DFT results

BaSrTiRuO6 in F-43m; DFT-PBEsol; magnetization M 0.2 Bohr magnetons per atom
Fr9Bi2Sb in Immm, (010) biaxial strain, ε = -2.25%; HISS+SOC; calculated bandgap 0.0 eV
CrTeBr in C2/m; r2SCAN+rVV10; cell volume per atom 27 A^3/atom
Zr4WC4 in I4/m; PET-OMat-S (machine-learned potential) (remark: without LO-TO splitting); highest optical phonon frequency at Γ 662 cm^-1
YbFCl in P4/nmm, at 6 GPa; hybrid DFT (HSE06) (remark: doubtful: two programs disagree under PBEsol); volume change -7.906 %
Hg2Mn2SeTe3 in P3m1; DFT-PBEsol; average DOS within approximately ±0.2 eV of the Fermi level 0.214 states/eV per atom; spin polarization around the Fermi energy -54.30 %; maximum atom-resolved spin moment 4.255 μ_B
Ba2FePbO6 in Fm-3m, under 3 GPa pressure; PBEsol+U (remark: not the ground state); magnetization M 0.4 Bohr magnetons per atom
Sn2SiGe3Se12 in P1; hybrid DFT (HSE06); calculated bandgap 2.1 eV